Computed values

Al0.8Ca0.2O1.4 gate dielectric on GaP / r2SCAN (remark: a learned potential made the glass; this method failed its lab check) / density of the insulating layer: 2.839 g/cm3 / insulator ε∞: 2.676
Ag2SbTe3 in Immm / r2SCAN+rVV10 / lowest plasmon energy: 15.24 eV / hyperbolic window width: 0.10 eV
2H delafossite CuInO2 / GW (G0W0 from r2SCAN) / calculated Eg^dir: 2.57 eV / calculated energy gap including spin-orbit interaction: 1.77 eV / calculated Eg^dir (with SOC): 2.52 eV
strontium rhodium antimonide Sr4RhSb in C2/c, Mössbauer signal from 121Sb nuclei / r2SCAN / Sb quadrupole coupling constant: -2.86 mm/s / electric field gradient (EFG) Vzz at antimony nuclei: 6.52 ×10²¹ V/m² / Sb quadrupolar asymmetry parameter ηQ: 0.45
K4Pu3TiS8 in R-3m / r2SCAN+rVV10 / net spin moment: 1.00 Bohr magnetons per atom
1T-PtS2 in P-3m1, Mn on Pt's site, in the growth that favours it most / r2SCAN+rVV10 with HSE06 band edges / E_form (EF at midgap): 0.39 eV
Lu(OH)2Cl in Pnma, 300 K / r2SCAN+rVV10 / frequency ω at which the normalized cumulative κL of 100 nm grains reaches 90%: 294 cm^-1
barium platinum gold germanide Ba2Pt3AuGe4 in P-4m2, Mössbauer signal from 197Au nuclei / r2SCAN / nuclear quadrupole splitting of Au: 1.05 mm/s / electric field gradient (EFG) Vzz at gold nuclei: 9.89 ×10²¹ V/m² / Au quadrupolar asymmetry parameter ηQ: 0.00
intermetallic WRh2Ir in Ama2, Mössbauer signal from 193Ir nuclei / r2SCAN / nuclear quadrupole splitting of Ir: -1.11 mm/s / electric field gradient (EFG) Vzz at iridium nuclei: -7.09 ×10²¹ V/m² / Ir quadrupolar asymmetry parameter ηQ: 0.26
potassium mercury arsenide KHgAs in P63/mmc / r2SCAN+rVV10 / electric field gradient (EFG) Vzz at mercury nuclei: 48.7 ×10²¹ V/m² / Hg quadrupolar asymmetry parameter ηQ: 0.00
Ba2MnTeO6 in Fm-3m / r2SCAN+U / Ba quadrupolar asymmetry parameter ηQ: 0.00 / electric field gradient (EFG) Vzz at manganese nuclei: -0.01 ×10²¹ V/m²
SnO(001) (P4/nmm) deposited on PbTe(110) (Fm-3m) / r2SCAN+rVV10 / interface dipole potential step ΔV: -0.19 eV
KTeF6 in R-3m / r2SCAN / mean atomic volume: 16.0 Å3/atom
intermetallic VNi2Ir in I-4m2, Mössbauer signal from 193Ir nuclei / r2SCAN / nuclear quadrupole splitting of Ir: 0.05 mm/s / electric field gradient (EFG) Vzz at iridium nuclei: 0.30 ×10²¹ V/m² / Ir quadrupolar asymmetry parameter ηQ: 0.00
CrRu2Ir in P4/mmm / r2SCAN / electric field gradient (EFG) Vzz at iridium nuclei: -6.00 ×10²¹ V/m² / Ir quadrupolar asymmetry parameter ηQ: 0.00 / magnitude of the Ir quadrupole coupling constant: 118 MHz / highest zero-field quadrupole resonance frequency of the Ir nuclei: 59.2 MHz
Sr2CaZn in P4mm / r2SCAN / Sr 4d projected DOS at the Fermi level (states/eV per Sr atom): 0.46 / Ca 3d projected DOS at the Fermi level (states/eV per Ca atom): 0.52 / Zn 3d projected DOS at the Fermi level (states/eV per Zn atom): 0.004